At the r²SCAN+rVV10 level, the (112) surface of La2SbTe3 (P4/nmm) shows a vacuum work function of 4.1 eV.

According to PBEsol, a (1 1 1) slab of Heusler CuAuZn$_{2}$ has a vacuum work function of 4.5 eV.

According to r²SCAN+rVV10, a (2 0 1) slab of tetragonal HfIn (No. 123) has a vacuum work function of 4.0 eV.

At the r²SCAN+rVV10 level, a (1 0 1) slab of monoclinic Sc$_{2}$V$_{2}$C$_{3}$ (No. 12) shows a vacuum work function of 3.6 eV.

At the r²SCAN+rVV10 level, the (10-12) surface of Ta2Mo3Si (P63/mmc) shows a vacuum work function of 4.3 eV.

At the r2SCAN level, a (10$\bar{1}$4) slab of hexagonal Li$_{2}$CaAu$_{3}$ (No. 194) shows a vacuum work function of 3.0 eV.

According to r2SCAN, a (1 0 5) slab of tetragonal Cu$_{3}$Au$_{4}$ (No. 139) has a vacuum work function of 4.9 eV.

At the r2SCAN level, a (3 1 1) slab of orthorhombic HfTi$_{2}$ (No. 63) shows a vacuum work function of 4.0 eV.

According to r²SCAN+rVV10, the (112) surface of D022-ScAl3 (I4/mmm) has a vacuum work function of 3.8 eV.

According to r2SCAN, a (1 3 0) slab of orthorhombic Zr$_{3}$ZnGa$_{3}$ (No. 63) has a vacuum work function of 4.2 eV.

According to r2SCAN, the (10-10) surface of Zr5CdBi3 (P63/mcm) has a vacuum work function of 4.0 eV.

At the r2SCAN level, the (411) surface of TaMo4Si3 (I4/mcm) shows a vacuum work function of 4.3 eV.